rhombohedral NiCo3GeSi3 [R3] by N12 → formation enthalpy -0.73 eV/atom